First-principles data

compound & symmetry & theory & remark & energy of formation [eV per atom] \\
\hline
rhombohedral AlBiO$_{3}$ & R3c & r²SCAN+D3(BJ)-ATM & - & -2.31 \\
AlC$_{2}$V$_{4}$Zn & P$\bar{6}$m2 & OFR2 & doubtful: it includes the strain energy of another functional's geometry & -0.52 \\
Hg$_{2}$STe & I$\bar{4}$2d & PBEsol & - & -0.15 \\
AuHfTi$_{2}$ & P4/mmm & RPA@r²SCAN & - & -0.23 \\
Co$_{2}$FeIr$_{6}$Zr$_{3}$ & C2/m & optB88-vdW & not the ground state; doubtful: it includes the strain energy of another functional's geometry & -0.57 \\
Mg6SSe2Te3 & Pm & PBEsol & - & -1.03 \\
Au2AgInSb & P3m1 & r²SCAN+SOC & - & -0.05 \\
Ga4In2PSb5 & P3m1 & r2SCAN & - & -0.20 \\